* tetragonal Ag$_{2}$MgSb (I4/mmm): DFT-r2SCAN average Bader volume of Mg 6.5 Å3, average Bader volume of Ag 21.8 Å3, average Bader volume of Sb 29.9 Å3
* tetragonal Al$_{3}$NiCa (I4mm): DFT-r2SCAN cell volume per atom 18.4 Å^3/atom
* monoclinic MnFe2InC (#12): DFT-HSE06 calculated bandgap energy 0.00 eV
* La2NiPd4Ga3 (P-4m2): DFT-r2SCAN ε′(633 nm) -9.1, imaginary part of the dielectric function at 633 nm 14
* monoclinic Sm$_{2}$LaTl$_{3}$S$_{6}$ (C2/m): DFT-HSE06 (remark: 4f levels left out) calculated bandgap energy 2.32 eV
* monoclinic CrO$_{5}$P (Cc): r2SCAN+U hole effective mass along a direction 12° from [10$\bar{1}$] 3.2 m₀, hole effective mass along the b axis 3.8 m₀, hole effective mass along a direction 7° from [101] 7.6 m₀
* Sr2IrAuIn4 (Amm2): DFT-r2SCAN first-neighbor distance r(Ir–In) 2.76 angstrom, first-neighbor distance r(Au–In) 2.85 angstrom, first-neighbor distance r(Sr–Ir) 3.10 angstrom, first-neighbor distance r(Sr–Au) 3.16 angstrom
* orthorhombic GeNbTe$_{4}$ (Cmc2$_{1}$): DFT-HSE06 calculated bandgap energy 0.00 eV
* rhombohedral Al$_{4}$IrCo$_{2}$ (R$\bar{3}$m): DFT-r2SCAN first-neighbor distance r(Co–Al) 2.40 angstrom, first-neighbor distance r(Ir–Al) 2.55 angstrom
* hexagonal GaZr$_{4}$PN$_{2}$ (P$\bar{6}$m2): DFT-r2SCAN 4d-projected local density of states at the Fermi level per eV per zirconium atom 0.45, 4s-projected local density of states at the Fermi level per eV per gallium atom 0.028, 4p-projected local density of states at the Fermi level per eV per gallium atom 0.29, 3p-projected local density of states at the Fermi level per eV per phosphorus atom 0.065, 2p-projected local density of states at the Fermi level per eV per nitrogen atom 0.056
* triclinic PaCsH$_{2}$Br$_{8}$ (P$\bar{1}$): r2SCAN+rVV10 average Bader volume of Cs 39.2 Å3, average Bader volume of Pa 18.8 Å3, average Bader volume of H 5.4 Å3, average Bader volume of Br 38.2 Å3
* Ti2TaPd (P4/mmm): DFT-r2SCAN worst-axis resistivity scaling figure of merit ρ$_{0}$ × λ 14.7 ×10⁻¹⁶ Ω m²
* tetragonal Al$_{3}$Ir$_{2}$Co (P4/mmm): DFT-r2SCAN B$_{0}$ 228 GPa
* hexagonal Ag$_{3}$Cu$_{2}$Sc$_{3}$ (P$\bar{6}$2m): DFT-r2SCAN λ at the reflectance dip 720 nm, R at the reflectance dip 52 %
* La2Mg4RhAu (Amm2): DFT-r2SCAN first-neighbor distance r(La–Rh) 2.61 angstrom, first-neighbor distance r(Mg–Rh) 2.77 angstrom, first-neighbor distance r(Mg–Au) 2.81 angstrom, first-neighbor distance r(La–Au) 3.00 angstrom
* monoclinic RhNi$_{2}$Sc$_{8}$ (C2/m): DFT-r2SCAN cell volume per atom 19.7 Å^3/atom